Simulation summary

formula  system  theory  remark  result
pristine α-Al₂O₃(0001)  surface Al atom (bonded to 3 O, and to F of the adsorbate; 0.5 Å above the adsorbate-free surface's top heavy atom; one of 2 alike) beside reacted SiF2 (split into Si (on O) and 2 × F (on Al)), adsorbed at a surface density of 0.73 × 10¹⁴ per cm²  HSE06 ΔSCF on r2SCAN+rVV10 geometries  its lab check passed, but had no case like this; its calibration, in a metal, may not carry over; other products may be lower  Al 2p3/2 binding energy (referenced to the vacuum level of the adsorbate-free surface, calibrated to one measured line) 78.22 eV
α-cristobalite SiO₂(101) slab with single (Q3) silanols at a coverage of 4.9 nm⁻²  Al atom (bonded to 3 C, and to O of the surface) of intact adsorbed Al2Me6, adsorbed at a surface density of 0.61 × 10¹⁴ per cm²  HSE06 ΔSCF on r2SCAN+rVV10 geometries  its lab check passed, but had no case like this; partly dissociated, with a bond stretched by over 18%; its calibration, in a metal, may not carry over  Al 2p3/2 binding energy (referenced to the vacuum level of the adsorbate-free surface, calibrated to one measured line) 78.37 eV
clean RuAl(110)  surface Al atom (bonded to 6 Ru and Al, and to 2 F of the adsorbate; 0.2 Å above the adsorbate-free surface's top heavy atom) beside reacted WF6 (split into F4W (on Al and Ru) and 2 × F (on Al and Ru)), adsorbed at a surface density of 1.00 × 10¹⁴ per cm²  RPBE ΔSCF on r2SCAN+rVV10 geometries  its lab check passed, but had no case like this; its calibration, in a metal, may not carry over; other products may be lower  Al 2p3/2 core-level binding energy (CLBE, Fermi-level reference, aligned to one measured peak) 73.01 eV
bare AlN(10-10)  surface Al atom (bonded to 3 N, and to Cl of the adsorbate; level with the adsorbate-free surface's top heavy atom; Al-N 1.78 to 1.90 Å, Al-adsorbate Cl 2.35 Å; one of 2 alike) beside intact adsorbed ZrCl4, coverage 1.08 per nm²  r2SCAN ΔSCF on r2SCAN+rVV10 geometries  its lab check passed, but had no case like this; its calibration, in a metal, may not carry over  Al 2p3/2 binding energy (referenced to the vacuum level of the adsorbate-free surface, calibrated to one measured line) 78.07 eV
adsorbate-free (111) surface of CoSi₂ with Si/Co/Si as its top three atomic layers  Al atom (in CH3Al; bonded to C, and to 3 Si and 3 Co of the surface) of reacted AlMe3 (split into CH3Al (on Co and Si) and 2 × CH3 (on Si)), adsorbed at a surface density of 0.91 × 10¹⁴ per cm²  r2SCAN ΔSCF on r2SCAN+rVV10 geometries  its lab check passed, but had no case like this; its calibration, in a metal, may not carry over; other products may be lower  Al 2p3/2 core-level binding energy (CLBE, Fermi-level reference, aligned to one measured peak) 72.60 eV
β-Si3N4(0001) with 6.0 NH2 and 6.0 NH per nm²  Al atom (bonded to 3 C, and to N of the surface) of intact adsorbed AlMe3, coverage 0.67 per nm²  PBEsol ΔSCF on r2SCAN+rVV10 geometries  its lab check passed, but had no case like this; its calibration, in a metal, may not carry over  Al 2p3/2 binding energy (referenced to the vacuum level of the adsorbate-free surface, calibrated to one measured line) 75.93 eV
bare Al(111)  surface Al atom (bonded to 9 Al, and to Mo of the adsorbate; 0.1 Å below the adsorbate-free surface's top heavy atom; one of 3 alike) beside the adsorbed product of the step MoO2Cl2 → MoOCl2* + O*, coverage 0.91 per nm²  RPBE ΔSCF on r2SCAN+rVV10 geometries  its lab check passed, but had no case like this; the product may have lower forms  Al 2p3/2 core-level binding energy (CLBE, Fermi-level reference, aligned to one measured peak) 72.48 eV; ΔBE(Al 2p3/2) vs. the substrate peak -0.17 eV
pristine Cu(111)  Al atom (bonded to 3 F, and to Cu of the surface) of intact adsorbed AlF3, adsorbed at a surface density of 1.14 × 10¹⁴ per cm²  r2SCAN ΔSCF on r2SCAN+rVV10 geometries  its lab check passed, but had no case like this; its calibration, in a metal, may not carry over  Al 2p3/2 core-level binding energy (CLBE, Fermi-level reference, aligned to one measured peak) 73.44 eV
F–Si(100)(2×1) with one Si–F bond per dimer atom  Al atom (in CH3AlCl; bonded to C and Cl, and to 2 F of the surface) of reacted AlMe2Cl (split into CH3AlClF (with F from the slab, on F) and CH3 (on Si)), adsorbed at a surface density of 0.85 × 10¹⁴ per cm²  PBEsol ΔSCF on r2SCAN+rVV10 geometries  its lab check passed, but had no case like this; its calibration, in a metal, may not carry over; other products may be lower  Al 2p3/2 binding energy (referenced to the vacuum level of the adsorbate-free surface, calibrated to one measured line) 80.60 eV
clean NiAl(110)  surface Al atom (bonded to 8 Ni and 6 Al; 2.1 Å below the surface's top heavy atom; one of 8 alike)  RPBE ΔSCF on r2SCAN+rVV10 geometries  its lab check passed, but had no case like this; its calibration, in a metal, may not carry over  Al 2p3/2 core-level binding energy (CLBE, Fermi-level reference, aligned to one measured peak) 72.33 eV